First-principles data

1. CH₃CH(CH₃)OH* → CH₃CH(CH₂)OH* + H* over Mo(110) carrying 1.1 PhMe/nm², 1.75 nm² surface supercell: harmonic transition-state theory on optB88-vdW//rev-vdW-DF2 (remark: the same calculation in rev-vdW-DF2 missed its lab check on clean surfaces' barriers; any barrier to entering the layer is left out; may be too fast, as any rise to the separated fragments isn't counted) log10 of the reactive sticking coefficient at 300 °C, neglecting site blocking by the layer -2.1
2. the reaction CH3CH(CH3)OH* → CH3CH(CH3)O* + H* on Ir(111) precovered with 2.9 CH2CHCH2 per nm², 1.03 nm² cell: harmonic transition-state theory on RPBE//rev-vdW-DF2 (remark: any barrier to entering the layer is left out; may be too fast, as any rise to the separated fragments isn't counted) log10 of the reactive sticking coefficient at 300 °C, neglecting site blocking by the layer -17.3
3. the reaction NH3* → NH2* + H* on Ru(0001) precovered with 1.3 cod per nm², 1.59 nm² cell, cod: 1,5-cyclooctadiene: harmonic transition-state theory on optB88-vdW//rev-vdW-DF2 (remark: the same calculation in rev-vdW-DF2 missed its lab check on clean surfaces' barriers; any barrier to entering the layer is left out) log10 of the reactive sticking coefficient at 300 °C, neglecting site blocking by the layer -4.6
4. reaction Rh(cod)(Cp)* → Rh(cod)* + (Cp)* on Rh(111) precovered with 1.3 (Cp) per nm², 1.57 nm² cell, cod: 1,5-cyclooctadiene: harmonic transition-state theory on r²SCAN+rVV10//rev-vdW-DF2 (remark: the same calculation in rev-vdW-DF2 missed its lab check on clean surfaces' barriers; the path may rise further; any barrier to entering the layer is left out; only an estimate, as no saddle converged; the slab's lower magnetic state isn't used; may be too fast, as any rise to the separated fragments isn't counted) log10 of the reactive sticking coefficient at 300 °C, neglecting site blocking by the layer 0.0